First-principles data

formula & space group & theory & remark & E$_{form}$ [eV per atom] & experiment \\
\hline
Rb$_2$VCl$_3$F & Immm, no. 71 & r2SCAN & not the ground state & -2.29 & - \\
TiC & P-6m2, no. 187 & HSE06 & - & -0.25 & TiC (Fm-3m): formation enthalpy = -0.954 eV/atom (298.15 K, oxygen bomb calorimetry) \\
BaCaAg$_2$Zn$_2$ & P-3m1, no. 164 & MS-B86bl & - & -0.27 & - \\
Zn$_2$MgO$_3$ & P-3m1, no. 164 & RPA@r2SCAN & - & -2.12 & - \\
post-perovskite CaPtO$_3$ & - & revTPSS & doubtful: it includes the strain energy of another functional's geometry & -1.59 & - \\
Hf$_4$CO & P2/m, no. 10 & HSE06 & - & -1.26 & - \\
Cu2HgSnSe2STe & Cm & r2SCAN+SOC & - & -0.31 & - \\
Al$_6$BAs$_7$ & R3m, no. 160 & PBEsol & - & -0.28 & - \\
Ga$_7$Sb$_5$As$_2$ & R3m, no. 160 & PET-MAD-S 1.6 (machine-learned potential) & - & -0.27 & - \\
Ag$_3$Tl$_3$Te$_5$Se & Cm, no. 8 & HSE06 & - & -0.09 & - \\
MgLaAg$_2$Cu$_2$ & P-3m1, no. 164 & r2SCAN+D3(BJ) & - & -0.11 & - \\
Ni2In2Ge & P-3m1 & LDA & doubtful: it includes the strain energy of another functional's geometry & -0.22 & - \\
Ti5MoSb2 & P-4m2 & HSE06 & - & -0.40 & - \\
Hf$_3$Ru$_2$Pd & P4/mmm, no. 123 & r2SCAN & - & -0.76 & - \\
CoCuTi$_2$ & Imm2, no. 44 & r2SCAN & - & -0.07 & - \\
Cu$_2$CdGeTe$_2$Se$_2$ & Fmm2, no. 42 & PBEsol+D3 & doubtful: it includes the strain energy of another functional's geometry & -0.18 & - \\
Sr$_2$Zn$_2$Al & Immm, no. 71 & SCAN+rVV10 & doubtful: it includes the strain energy of another functional's geometry & -0.26 & - \\
SrLaPd$_2$ & P4/mmm, no. 123 & PBEsol+SOC & doubtful: it includes the strain energy of another functional's geometry & -0.63 & - \\
BaSrSn$_2$Te$_4$ & P2/m, no. 10 & r2SCAN+SOC & - & -1.09 & - \\
Rb2Li2SSe & P4mm & WC & - & -1.33 & - \\
SrMgCo2Si2 & P-3m1 & PBEsol & - & -0.43 & - \\
NbCoMo$_4$ & Cmmm, no. 65 & SevenNet-l3i5 (machine-learned potential) & - & 0.00 & - \\
HfNi$_2$Si$_2$ & I4/mmm, no. 139 & HSE06 & - & -0.81 & - \\
HfAgGa & P-6m2, no. 187 & r2SCAN+SOC & - & -0.26 & - \\